{"formula": "[GaF3(OH)(H2O)2]⁻ anion in water", "case": "octahedral, singlet", "xc": "B3LYP-D4/C-PCM with 12 explicit outer waters", "average gallium–fluorine bond length [Å]": 1.917, "average Ga–O distance to the hydroxo ligands [Å]": 1.925, "mean gallium–oxygen distance for inner-sphere water ligands [Å]": 2.076, "number of solute–outer water hydrogen bonds with the solute as donor": 5, "number of H-bonds accepted from outer-shell waters": 6}
{"formula": "aqueous [GaF3(H2O)3]", "case": "octahedral, singlet", "xc": "B3LYP-D4/C-PCM with 12 explicit outer waters", "average gallium–fluorine bond length [Å]": 1.904, "mean gallium–oxygen distance for inner-sphere water ligands [Å]": 2.027, "number of solute–outer water hydrogen bonds with the solute as donor": 6, "number of H-bonds accepted from outer-shell waters": 5}
{"formula": "GaF2(H2O)4⁺ (aq)", "case": "octahedral, singlet", "xc": "B3LYP-D4/C-PCM with 12 explicit outer waters", "average gallium–fluorine bond length [Å]": 1.900, "mean gallium–oxygen distance for inner-sphere water ligands [Å]": 2.016, "number of solute–outer water hydrogen bonds with the solute as donor": 8, "number of H-bonds accepted from outer-shell waters": 4}